crystal; space group; method; result
tetragonal RbMnTe2; I-4m2, No. 119; r²SCAN+rVV10; "unscreened plasma energy of free electrons 2.27 eV; least unscreened plasma energy over polarisations 1.59 eV; lowest plasmon 1.43 eV; width of clear window above plasmon 0.98 eV; sunlight absorbed by an opaque piece 72 %; daylight through a 10 nm film 91 %"
Hf2ZrNi2AuZn3; Amm2; DFT (r2SCAN); "unscreened plasma energy of free electrons 3.62 eV; least unscreened plasma energy over polarisations 2.42 eV; lowest plasmon 14.14 eV; sunlight absorbed by an opaque piece 43 %; daylight through a 10 nm film 15 %; width of hyperbolic range 0.00 eV"
rhombohedral NaYbSe2; R-3m, No. 166; DFT (r2SCAN); "unscreened plasma energy of free electrons 1.42 eV; lowest plasmon 14.83 eV; sunlight absorbed by an opaque piece 81 %; daylight through a 10 nm film 92 %; mean interband ε2 from 800 to 2500 nm 4.9"
orthorhombic YRh2B2; Fddd, No. 70; DFT (r2SCAN); "unscreened plasma energy of free electrons 3.89 eV; least unscreened plasma energy over polarisations 3.05 eV; lowest plasmon 12.45 eV; sunlight absorbed by an opaque piece 50 %; daylight through a 10 nm film 31 %; width of hyperbolic range 0.00 eV"
monoclinic Cs2Hg5; C2/m, No. 12; DFT (r2SCAN); "unscreened plasma energy of free electrons 2.69 eV; least unscreened plasma energy over polarisations 2.24 eV; lowest plasmon 6.47 eV; sunlight absorbed by an opaque piece 57 %; daylight through a 10 nm film 50 %; width of hyperbolic range 0.00 eV"
orthorhombic PdZr6N4; Cmcm, No. 63; DFT (r2SCAN); "unscreened plasma energy of free electrons 3.14 eV; least unscreened plasma energy over polarisations 2.34 eV; lowest plasmon 15.18 eV; plasmonic quality −ε1/ε2 at 633 nm 0.34; sunlight absorbed by an opaque piece 39 %; daylight through a 10 nm film 29 %"
orthorhombic MgZr2Zn2; Cmmm, No. 65; DFT (r2SCAN); "unscreened plasma energy of free electrons 3.40 eV; least unscreened plasma energy over polarisations 3.02 eV; lowest plasmon 14.75 eV; plasmonic quality −ε1/ε2 at 633 nm 0.17; sunlight absorbed by an opaque piece 43 %; daylight through a 10 nm film 24 %"
orthorhombic Pd3Zn2Si; Cmmm, No. 65; DFT (r2SCAN); "unscreened plasma energy of free electrons 6.70 eV; least unscreened plasma energy over polarisations 6.33 eV; lowest plasmon 17.61 eV; plasmonic quality −ε1/ε2 at 633 nm 1.8; sunlight absorbed by an opaque piece 28 %; daylight through a 10 nm film 56 %"
orthorhombic HfZr2P; Cmcm, No. 63; DFT (r2SCAN); "unscreened plasma energy of free electrons 2.94 eV; least unscreened plasma energy over polarisations 2.50 eV; lowest plasmon 18.30 eV; sunlight absorbed by an opaque piece 46 %; daylight through a 10 nm film 21 %; width of hyperbolic range 0.00 eV"
tetragonal Ti2RuB2; P4/mbm, No. 127; DFT (r2SCAN); "unscreened plasma energy of free electrons 2.21 eV; least unscreened plasma energy over polarisations 1.88 eV; lowest plasmon 11.93 eV; sunlight absorbed by an opaque piece 43 %; daylight through a 10 nm film 17 %; width of hyperbolic range 0.00 eV"
orthorhombic Nb12IrPt3; Pmmm, No. 47; DFT (r2SCAN); "unscreened plasma energy of free electrons 2.58 eV; least unscreened plasma energy over polarisations 2.41 eV; lowest plasmon 13.99 eV; plasmonic quality −ε1/ε2 at 633 nm 0.16; sunlight absorbed by an opaque piece 32 %; daylight through a 10 nm film 11 %"
orthorhombic PdGaSn; Pnma, No. 62; DFT (r2SCAN); "unscreened plasma energy of free electrons 5.17 eV; least unscreened plasma energy over polarisations 4.78 eV; lowest plasmon 13.79 eV; plasmonic quality −ε1/ε2 at 633 nm 0.30; sunlight absorbed by an opaque piece 35 %; daylight through a 10 nm film 18 %"